First-principles data

At the LDA level, 3R-MoS$_{2}$ (-0.8% biaxial strain in the (0001) plane) shows a computed band gap E$_{g}$ of 0.9 eV.

According to r²SCAN+D3(BJ), ordered AuBr$_{0.5}$I$_{0.5}$ [P$\bar{4}$2$_{1}$m] (at 1 GPa) has a lowest zone-center optical phonon frequency (negative if imaginary) of 22.61 cm⁻¹.

According to r²SCAN+D3(BJ)-ATM, CuAlF$_{6}$ [R$\bar{3}$] has a net magnetization of 0.2 μ_B/atom.

At the CAM-B3LYP level, SrPb2O2Br2 [C2/m] shows a computed lowest direct bandgap of 6.206 eV.

According to r²SCAN, LaSiAl$_{3}$ [I4mm] (on the lattice of LaGaAl3) has a mean density of states in a window of roughly ±0.2 eV centred on E$_{F}$ of 0.397 states/eV per atom, a Drude plasma energy ħω_p averaged over directions of 4.673 eV, a free-carrier plasma energy in the ab plane of 4.370 eV, a Drude plasma energy ħω_p along the c axis of 5.226 eV, a mean ρ$_{0}$ × λ over crystal directions of 16.02 10⁻¹⁶ Ω m² and a bulk resistivity × MFP, basal plane of 18.51 10⁻¹⁶ Ω m².

According to HSE06+D3(BJ), ZrSn$_{2}$S$_{4}$Se$_{2}$ [P3m1] (at 3 GPa) has a lowest zone-center optical phonon frequency (negative if imaginary) of 35.75 cm⁻¹.

At the DD-r²SCANH level, CsMg$_{4}$P$_{3}$ [P4/mmm] shows a computed band gap E$_{g}$ of 2.5 eV.

At the r²SCAN level, TaFeNi2 [I4/mmm] shows a volume of 12 A^3/atom.

At the PBEsol level, LiScIrAs [F$\bar{4}$3m] shows a lowest zone-center optical phonon frequency (negative if imaginary) of 137.5 cm⁻¹.

According to LDA (VWN), Co$_{3}$Rh [Pm$\bar{3}$m] (on the lattice of Ir3Rh) has a net magnetization of 1.6 μ_B/atom.

According to HISS, CoNi$_{3}$Cu$_{2}$Sn$_{2}$ [Fmmm] has a mean density of states in a window of roughly ±0.2 eV centred on E$_{F}$ of 0.215 states/eV per atom.

At the HSE06 level, ordered Hf$_{0.5}$Ti$_{1.5}$MoPt [I4mm] (+2.4% biaxial strain in the (110) plane) (remark: without LO-TO splitting) shows a maximum zone-center phonon frequency (no LO-TO splitting) of 283 cm⁻¹.